Calculated properties

Calculations on the gas-phase reaction Ir(MeCp)(chd) → Ir(cyclo[CH2CHCHCHCHCH])(MeCp) + H (chd: 1,3-cyclohexadiene) with PBE0-D3(BJ) (remark: not checked against measurements) yield a Δ$_r$H(298 K) of 361.0 kJ mol⁻¹ and an entropy change on reaction at a temperature of 298 K and a pressure of 1 bar of 124 J/(mol K). With rev-vdW-DF2, we obtain for CHCHC(O)CCHC on Mo(110) (remark: this method missed its lab check) an E$_f$ [CH$_4$(g)/H$_2$O(g)/H$_2$(g) reference] of 4.65 eV. Calculations on a coherent periodic TiO$_2$/ZrO$_2$ multilayer in the anatase structure with (001)-oriented layers (3 and 1 cation planes in turn, stress-free, space group C2, the ideal anatase cell's axes a ≤ b) with DFT (PBEsol) (remark: not checked against measurements) yield an average polar shift of Ti in the a direction of 0.023 angstrom, a polar displacement parallel to b averaged over titanium sites of 0.023 angstrom and an average polar displacement of Ti along c of 0.000 angstrom. With rev-vdW-DF2//r2SCAN+rVV10, we obtain for the reaction OH* + BuNH2 → C4H10N* + H2O (BuNH2 = butylamine) on amorphous HfO2 with 6.7 OH per nm² (1.19 nm² cell) (remark: r2SCAN+rVV10 missed its lab check on barriers; one patch of a glass that a learned potential made) an energy barrier with respect to the adsorbed state of 1.19 eV and a transition-state energy relative to the separated reactants of -0.12 eV. With ωB97M-V/C-PCM//B3LYP-D4, we obtain for the aqueous cleavage of the Si-N bond of Si(OH)3-NHSi(CH3)3 (a cluster model of SiCN) by OH⁻ (3 further explicit waters, etchant at 1 mol/L, associative path) (remark: this method missed its lab check) a Gibbs free energy of association of the separated reactants into the reactant complex at 25 °C of -0.8 kJ mol⁻¹, a ΔG‡(TS1) vs. separated reactants (Si–O formation, 25 °C) of 43.7 kJ mol⁻¹, a free energy of intermediate 1 (adduct) at 25 °C with respect to the separated reactants of 27.2 kJ mol⁻¹, a relative Gibbs energy of TS2 (hydrogen transfer, 25 °C, separated reactants as zero) of 54.9 kJ mol⁻¹, a ΔG(separated reactants → adduct Int2) at 25 °C of 37.9 kJ mol⁻¹ and a ΔG(TS3, Si–N cleavage + H transfer) vs. separated reactants at 25 °C of 37.6 kJ mol⁻¹. With transition-state theory on ωB97M-V//r2SCAN+rVV10, we obtain for the reaction acetone → acetone* (bound by its C and its O) on OH-terminated amorphous Al$_2$O$_3$ (7.2 OH nm⁻²) (A = 1.11 nm², P = 10 Pa) (remark: r2SCAN+rVV10 missed its lab check on sticking probabilities; a lower path may exist; one patch of a glass that a learned potential made; the slab has a lower form) a log10 of the rate constant of the reverse reaction in s⁻¹ at 250 °C of 5.6. Calculations on Sn_W in free-standing monolayer 2H-WS$_2$ with r2SCAN+rVV10 with spin–orbit coupling (remark: such values missed their lab check) yield an E(-/2-) - E$_{VBM}$ of 1.76 eV, an E$_{CBM}$ - E(-/2-) of -0.05 eV and a vacuum-referenced (-1/-2) charge transition level of -3.96 eV. Calculations on a C atom (in C5O5W; bonded to O and W, and to Ru of the surface) of reacted W(CO)6 (split into C5O5W (on Ru) and CO (on Ru)) on bare Ru(0001) surface (adsorbed at a surface density of 0.99 × 10¹⁴ per cm²) with PBEsol ΔSCF on r2SCAN+rVV10 geometries (remark: its lab check passed, but had no case like this; other products may be lower) yield a C 1s core-level binding energy relative to E$_F$ (calibrated against one experimental peak) of 285.39 eV. Calculations on the gas-phase dissociative electron attachment e⁻ + MgCl(NHMe) → Mg(NHMe) + Cl⁻ with B2GP-PLYP-D3(BJ)//ωB97X-D3(BJ) (remark: not checked against measurements) yield a thermochemical threshold at 0 K of 1.26 eV. With DFT (r2SCAN), we obtain for Pca2₁ Hf$_{0.5}$Zr$_{0.5}$O$_2$ with 3.12% Ca on cation sites, compensated by vacancies on 1.56% of O sites ((001) film, equibiaxial strain +2%, one SQS realization, cell contents Zr$_{16}$Hf$_{15}$CaO$_{63}$) (remark: not checked against measurements) an a-axis lattice parameter of 5.374 angstrom, a unit-cell dimension along the b axis of 5.157 angstrom and a cell parameter c of 5.042 angstrom. With rev-vdW-DF2//r2SCAN+rVV10, we obtain for the etch step (*N)2(*NH)Si(OH) + HF(g) → (*N)(*NH)SiF(OH) + *NH (HF breaking the Si-N back bond (to *N), with a neighbouring group of the surface as the proton's relay) on β-Si$_3$N$_4$(0001) with surface group densities of 6.0 nm⁻² for OH and 6.0 nm⁻² for NH (1.50 nm² slab model) (remark: r2SCAN+rVV10 missed its lab check on barriers; the surface is metastable, as it has a lower form) a reaction barrier measured from the adsorbed initial state of 1.33 eV, a transition-state energy relative to the separated reactants of 0.79 eV, a reverse barrier from an intermediate of 0.86 eV and an overall energy barrier (largest rise from any state to a later one) of 1.33 eV. Calculations on 2H-WSe$_2$ (P63/mmc) with 6.25% of the Se atoms replaced by P (2.0×10²¹ cm⁻³) (layered crystal in bulk form, neutral dopant superlattice, r2SCAN+rVV10 cell parameters of the undoped host, SOC excluded) with r2SCAN on r2SCAN+rVV10 geometries (remark: the same calculation in HSE06 missed its lab check; the sampled k-points may miss some valleys) yield an optical effective mass m*$_{opt}$ of the dopant-free host with as many holes and a uniform neutralizing background of 0.911 m₀ and an unscreened free-carrier plasma energy of the dopant-free host under p-type jellium doping to the same carrier concentration of 1.75 eV.